Calculated properties

Formula  Symmetry  Theory  Enthalpy of mixing ΔH_mix from the Pm-3m end members LaAlO₃ and YAlO₃ [meV per atom]
Al₂YLaO₆  P4/mmm  MACE-MPA-0+D3(BJ) (machine-learned potential)  3.232